formula; space group; functional; remark; piezoelectric stress coefficient (e11) [C/m²]; piezoelectric stress coefficient (e14) [C/m²]
BaGe₄O₉; P321; r2SCAN; signs depend on the cell's orientation; -0.11; 0.04